sX-LDA gives ZnPS3 (space group C2/m) a computed smallest direct gap of 3.218 eV.
N12-SX predicts that cubic FrCsAgTlCl₆ (space group F-43m) has a computed smallest direct gap of 0.534 eV.
HLE17 predicts that tetragonal LiCu₂PSe₄ (space group I-42m) has a computed smallest direct gap of 1.290 eV.
optB88-vdW predicts that trigonal MgZn₇S₅Se₃ (space group P3m1) has a computed smallest direct gap of 1.500 eV.
DD-r2SCANH gives monoclinic AlB₂N₃ (space group Cm) (at 12 GPa) a computed smallest direct gap of 5.305 eV.
HISS predicts that NaNb3O8 (space group C2/c) has a computed smallest direct gap of 5.315 eV.
MS0 predicts that tetragonal Ga₄SnSb₂Te (space group I-42m) (remark: doubtful: the gap is so narrow that the bands may be crossed or inverted) has a computed smallest direct gap of 0.094 eV.
EV93 gives NaLiCdO2 (space group C2/m) a computed smallest direct gap of 1.496 eV.